According to r2SCAN, Nb7Cu6 in R-3m, No. 166 has a net spin moment of 0.00 Bohr magnetons per atom.